DFT results

At the r2SCAN+rVV10 level, wurtzite BeS (temperature: 300, grain: 20) shows a lattice thermal conductivity along the most conductive direction at 300 K (BTE, r2SCAN) of 130.07 W m-1 K-1, a lattice contribution to the thermal conductivity at 300 K (directional average, single isotope per element, r2SCAN + BTE) of 137.40 W m-1 K-1, a r2SCAN BTE 4ph share of heat-carrying phonon scattering at T = 300 K of 5.0 %, a cutoff MFP giving half of the total lattice thermal conductivity at 300 K by the BTE with the r2SCAN meta-GGA of 171.1 nm, a lattice contribution to the thermal conductivity along a at 300 K (Boltzmann transport, r2SCAN functional) of 130.07 W m-1 K-1 and a lattice thermal conductivity along the b axis at 300 K (BTE, r2SCAN) of 130.07 W m-1 K-1.
According to r2SCAN+U, ZnFeO$_{2}$ [Pmc2$_{1}$] has a net magnetic moment μ of 0.0 Bohr magnetons per atom.
At the r2SCAN+rVV10 level, Li$_{8}$InGa$_{7}$Te$_{16}$ [P$\bar{4}$] shows a bulk modulus K of 31 GPa.
At the DFT-PBEsol level, YZrRh [Pnma] shows a heat of formation of -0.6 eV/atom.
According to r2SCAN+rVV10, the (010) surface plane of ZnIn$_{2}$GeN$_{4}$ [Pc] has an ionization energy of 5.3 eV.
At the DFT-r2SCAN level, the (001) surface plane of In$_{3}$Sn$_{3}$Sb$_{2}$ [P$\bar{4}$m2] shows a surface energy γ of 0.6 J/m^2.
At the DFT-r2SCAN level, the (10$\bar{1}$0) surface plane of AgCd$_{3}$ [P6$_{3}$/mmc] shows a surface energy γ of 0.6 J/m^2.
According to r2SCAN+rVV10, As$_{2}$TeS$_{2}$ [P2$_{1}$/c] has a V/N of 26 Å³ per atom.